First-principles data

strontium aluminum gallium sulfide (Sr2Al7GaS14) [P1, no. 1] by r2SCAN+rVV10 (remark: doubtful) → hole mass (harmonic mean over directions) 1.054 m_e
Ga2BAs2Sb [Imm2, no. 44] by DFT-PBEsol → hole mass (harmonic mean over directions) 0.119 m_e, shear modulus (Hill average) 52.78 GPa, Young's modulus (Hill average) 129.3 GPa, Poisson's ratio (Hill average) 0.225, Vickers hardness (empirical estimate) 7.970 GPa
Cs2I5Cl [R-3m] by DFT (LDA) (remark: doubtful) → hole mass (harmonic mean over directions) 1.046 m_e
lanthanum palladium zinc oxide (La2PdZnO6) [R-3, no. 148] by DFT-r2SCAN → hole mass (harmonic mean over directions) 2.383 m_e, shear modulus (Hill average) 63.04 GPa, Young's modulus (Hill average) 168.1 GPa, elastic constant C11 262.5 GPa, elastic constant C12 139.6 GPa
Ta2AsPO10 [P-4m2, no. 115] by MN15-L (remark: doubtful) → hole mass (harmonic mean over directions) 1.816 m_e
Mg2BeHgZn2Te3S3 [P1, no. 1] by DFT-PBEsol → hole mass (harmonic mean over directions) 0.331 m_e, shear modulus (Hill average) 21.48 GPa, Young's modulus (Hill average) 56.96 GPa, highest zone-centre vibration of the computed cell 516.2 cm⁻¹, energy of mixing from Mg2BeHgZn2Te6 and Mg2BeHgZn2S6 in the C2 structure 35.72 meV/atom, Poisson's ratio (Hill average) 0.326
NiGeO3 [R3c, no. 161] by DFT-r2SCAN (remark: not the ground state) → hole mass (harmonic mean over directions) 2.315 m_e, largest spin moment on one atom 1.668 μB
CoNi3F4Br4 [Cm] by r2SCAN+rVV10 (remark: not the ground state; doubtful) → hole mass (harmonic mean over directions) 4.622 m_e
MgSb2O6 [P-31m] by r2SCAN+D3(BJ)-ATM (remark: doubtful) → hole mass (harmonic mean over directions) 3.057 m_e
lithium lead bromide (Li2PbBr4) [C2/m, no. 12] by TM (remark: doubtful: it relaxed to a cell whose proportions differ from the given one's by over 8%) → hole mass (harmonic mean over directions) 0.838 m_e
NaAlSe2O8 [C2/m, no. 12] by rMS-RPBEl → hole mass (harmonic mean over directions) 2.119 m_e
Li2TlPO4 [I-42m, no. 121] by HLE16 (remark: doubtful) → hole mass (harmonic mean over directions) 1.082 m_e